Fe3Zn2Sn (space group P-3m1) by PET-OMat-S (machine-learned potential) => heat of formation 0.19 eV atom⁻¹
YSn2 (space group P6/mmm) by BLYP => DOS within ~0.2 eV of EF 0.709 states/eV per atom, average vF 5.723 10⁵ m/s
La4NiO8 (space group Cmmm), -1% uniaxial strain along [001] by GGA-PBEsol => strain energy 0.649 meV per atom, uniaxial stress (tension positive) -1.495 GPa
Pt4AuZn3 (space group I4/mmm) by r²SCAN => calculated bandgap energy 0.00 eV